Calculated properties

Q: What does PBEsol ΔSCF on r²SCAN+rVV10 geometries give for a C atom (bonded to 2 H, N and C; one of 8 alike) of intact adsorbed Hf(NEt2)4 on adsorbate-free Ru (0001) facet (surface coverage 0.63 nm⁻²) (remark: not checked against measurements)?
A: The core-level C 1s binding-energy shift (relative to C bonded to 2 H, N and C in gaseous Hf(NEt2)4, a mean over 8 such atoms, after adding the adsorbate-free surface's work function) is -0.02 eV.

Q: What does HSE06 (partly with r²SCAN force constants) + T-matrix and Boltzmann transport give for the point defect Rh$_{C}$ in 4H-SiC (4H polytype, C k site, charge state -1, Rh relaxed off-site, free-carrier scattering neglected, directionally averaged) (remark: the same calculation in r2SCAN missed its lab check on dopants that give free carriers; the defect's scattering is probably a little low; rough, as it's largely extrapolated to long waves; from a small supercell, whose images affect the defect strongly)?
A: The lattice thermal conductivity at 300 K for a defect concentration of 1 × 10²¹ cm⁻³ is 50.9 W/(m K).

Q: What does PBEsol on rescaled r²SCAN geometries give for an unsupported (110) film with a thickness of 1.09 nm, made of Ru$_{2}$Al$_{3}$ (space group I4/mmm, No. 139) (5-layer slab at 300 K, current in the [1$\bar{1}$$\bar{1}$] direction) (remark: not checked against measurements)?
A: The ballistic conductance per unit width for a Fermi level shift of -0.2 eV is 4.71 G₀/nm, the ballistic conductance per unit width for a Fermi level shift of -0.1 eV is 4.76 G₀/nm, the ballistic conductance per unit width for a Fermi level shift of +0.1 eV is 5.38 G₀/nm and the ballistic conductance per unit width for a Fermi level shift of +0.2 eV is 5.60 G₀/nm.

Task: estimate the HSE06 hybrid DFT result for an In vacancy near the heterointerface of In$_{0.5}$Ga$_{0.5}$As grown pseudomorphically on InP(001) (3.7 Å from the interface 1 plane, in InP, coordinated to 4 P) (remark: one site in one model).
Answer: net spin magnetic moment in charge state -2 1 μB, d$_{min}$(P–P) across the vacancy, q = -2 3.66 Å and max. Hirshfeld spin per atom (P, q = -2) 0.64 μB

Q: What does r2SCAN meta-GGA give for an O atom (bonded to 1 In and 2 Ga; 3.23 Å from the defect) at an O vacancy holding two H (charge +2; as one H on metal and a hydroxyl; the missing O was bonded to 2 In and 2 Ga; nearest metals Ga at 1.9 Å, Ga at 2.4 Å, In at 2.5 Å, In at 3.0 Å and In at 3.4 Å) in a-In–Ga–Zn–O with cation ratio In:Ga:Zn = 2:3:1 (remark: not checked against measurements; a learned potential made the glass; without the cell's charged background, about 0.2 eV higher per unit of positive charge; with the core hole its sign may differ)?
A: The initial-state O 1s binding energy relative to the average for oxygen in the defect-free film is 0.20 eV and the initial-state O 1s core-level shift (CLS) from the same atom's binding energy in the pristine structure is 0.02 eV.

Task: estimate the r²SCAN molecular dynamics result for the recoil ejection of H from the surface of clean Cu(111) + 27.3 H/nm² (H knocked outward at 0° to the surface normal, no atom higher, 3 H-Cu bonds to the substrate, 0.66 nm² supercell at 0 K) (remark: this method missed its lab check on differences between elements' cohesive energies; may be off, as the trajectory didn't conserve energy well).
Answer: E$_{th}$ for recoil ejection 2.66 eV and threshold recoil energy divided by the unrelaxed removal energy 1.06

Task: estimate the RPBE//rev-vdW-DF2 result for the reaction Al(N(CH3)2)3* → Al(N(CH3)2)2* + N(CH3)2* on Al-terminated θ-CuAl2(001) precovered with 15.9 Al per nm² (cell cross-section 1.83 nm^2) (remark: an adsorbed state may be short-lived; the surface itself rearranges).
Answer: energy barrier for the surface reaction from the adsorbed initial state 0.42 eV

Task: estimate the harmonic transition-state theory on r²SCAN+rVV10//rev-vdW-DF2 result for the reaction Al(C2H5)2(EtCp)* → Al(C2H5)(EtCp)* + C2H5* on Al/Ru-terminated RuAl(110) (remark: the same calculation in rev-vdW-DF2 missed its lab check on barriers; an adsorbate's ring lies on the surface, and has nearly left its metal; the slab's lower magnetic state isn't used).
Answer: log10 of the rate constant of the forward reaction in s⁻¹ at 200 °C 10.7, log10 of the rate constant of the forward reaction in s⁻¹ at 300 °C 11.2, log10 of the rate constant of the forward reaction in s⁻¹ at 400 °C 11.6 and log10 of the reverse rate constant in s⁻¹ at 300 °C, per site at unit coverages 8.2